## rubidium cadmium iron chloride (RbCdFeCl₅) (space group C2/c, monoclinic)
r2SCAN+U+rVV10 results
net spin moment: 0.00 μB/atom

## Y4N2Se2S (space group C2/m)
r2SCAN results
S-site V_zz: -2.50 ×10²¹ V/m²
(V_xx − V_yy)/V_zz at the S site: 0.85
S quadrupolar coupling constant C_Q (absolute value): 4.20 MHz
maximum sulfur nuclear quadrupole resonance (NQR) frequency: 2.34 MHz

## sarcopside-type Mg₃(PO₄)₂
r2SCAN results
VB1–VB2 splitting: 0.00 eV

## calcium palladium phosphide (Ca₃PdP₂) (space group Pnma, orthorhombic)
r2SCAN results
per-atom electron population of the occupied Pd(4d) states: 9.5
Pd 4d-band center vs. VBM (occupied states): -3.28 eV
per-atom electron population of the occupied P(3p) states: 4.7
P 3p-band center vs. VBM (occupied states): -2.55 eV

## bismuth chromium oxide (BiCrO₃) (space group R3c, rhombohedral)
r2SCAN+U results
net spin moment: 0.00 μB/atom
observed: BiCrO3 (C2/c): saturation moment per atom 0.01 μB (in a saturating field, approximate weak net moment of antiferromagnet, below 120 K)

## Rb₃AuHCl (space group P2₁/m, monoclinic)
r2SCAN+rVV10 results
VB1–VB2 splitting: 0.00 eV

## thallium manganese fluoride (Tl₂Mn₃F₈) (space group C2/m, monoclinic)
r2SCAN+U shifted to the HSE06 gap results
static index of refraction (electronic only): 1.62
ion-clamped dielectric constant: 2.62
refractive index at 589 nm: 1.64
birefringence in the long-wavelength limit: 0.013
Δn at 589 nm: 0.016
Abbe's number: 35

## Sc-Ag-Au-Ga compound Sc₄AgAu₂Ga (space group R3̄m, rhombohedral)
r2SCAN results
per-atom electron population of the occupied Sc(3d) states: 1.8
Sc 3d-band center vs. E_F (occupied states): -2.20 eV
per-atom electron population of the occupied Ag(4d) states: 9.7
Ag 4d-band center vs. E_F (occupied states): -5.44 eV
per-atom electron population of the occupied Au(5d) states: 9.6
Au 5d-band center vs. E_F (occupied states): -5.23 eV

## palmierite-type Ba₃Nb₂O₈ (space group R3̄m, rhombohedral)
r2SCAN results
m_h (∥ ab): 3.4 m₀
c-axis hole mass m_h,c: 2.9 m₀

## La₂Pd₄Sb₃P (space group P4̄m2, tetragonal)
r2SCAN results
computed band gap E_g: 0.00 eV

## Sc-Ru-Ir compound Sc₅RuIr₄ (space group P4/mmm, tetragonal)
r2SCAN results
mean Bader charge on scandium atoms: 1.60 e
mean Bader charge on ruthenium atoms: -1.44 e
mean Bader charge on iridium atoms: -1.64 e

## Ba-Ag-Ga compound Ba₃Ag₂Ga₂ (space group C2/m, monoclinic)
r2SCAN results
mean Bader charge on barium atoms: 1.16 e
mean Bader charge on silver atoms: -1.00 e
mean Bader charge on gallium atoms: -0.73 e